Calculated properties

DFT (LDA) predicts that monoclinic YIn4 in P2_1/m has a DOS near EF (about ±0.2 eV) of 0.419 states/eV per atom.
mBEEF gives rhombohedral Ag2MnWO6 in R3 a directionally averaged hole effective mass (harmonic mean) of 1.960 m_e, a highest spin magnetic moment among all atomic sites of 2.814 μ_B and a median photon energy of the optical transitions of 4.358 eV.
optB88-vdW gives tetragonal LaCuZnGe2 in I-4m2 a DOS near EF (about ±0.2 eV) of 0.453 states/eV per atom.
DFT-r2SCAN gives CuCo in Pmma (remark: without LO-TO splitting) a top zone-centre optical mode of 283 cm^-1.
PBEsol+DMFT gives trigonal V2PdAuS4 in P-3m1 a largest screened d-shell local moment in the paramagnetic phase of 0.223 μ_B, a maximum equal-time d-shell moment of 1.815 μ_B and a quasiparticle mass enhancement factor m*/mb of 1.327.
r2SCAN0 predicts that triclinic ordered Ba2HgAs0.5P1.5 in P1 (Cm chemical order, 44% hetero-pairs) has a calculated electronic band gap of 1.57 eV.
DFT (LDA) gives rhombohedral In2ZrCl6 in R-3 (remark: doubtful: the result may have an error that comes from the set-up or the analysis) an electron band mass of 1.64 m_e.
DFT-r2SCAN predicts that monoclinic Zr2N2O in C2/m ((100) in-plane biaxial strain of +3%, no out-of-plane cell relaxation) has a mean NN distance of 2.174 Å, a shortest center-to-vertex distance in the O coordination polyhedron of 2.239 Å and a distance from O to its farthest first-shell neighbor of 2.471 Å.
DFT (LDA) gives monoclinic Pb3As2O8 in C2/m a calculated smallest direct gap of 3.083 eV.
rev-vdW-DF2 predicts that 2H-WTe2 (under 2 GPa pressure) has an electron band mass of 0.39 m_e.
SevenNet-l3i5 (machine-learned potential) gives IrIn2BiO8 in Cmmm a volume per atom of 13.2 Å^3/atom.
DFT-PBEsol gives monoclinic In2ZnSiO4 in C2/m a volume per atom of 12.1 Å^3/atom.
AK13 gives monoclinic BaMg2Si2O7 in C2/c ([100] axis strained uniaxially by +2%) an electron band mass of 0.54 m_e.
DFT-PBEsol predicts that orthorhombic IrPtNiSi3 in Pmm2 has a volume per atom of 14.0 Å^3/atom.
DFT-r2SCAN predicts that rhombohedral NaLiGeTeO6 in R3 ((0001) in-plane biaxial strain of +2%, no out-of-plane cell relaxation) (remark: doubtful) has a directionally averaged hole effective mass (harmonic mean) of 4.483 m_e.
DFT-HSE06 gives cubic TiTa2Mo in Fm-3m a DOS near EF (about ±0.2 eV) of 1.143 states/eV per atom and a mean carrier speed at the Fermi energy of 5.681 10⁵ m/s.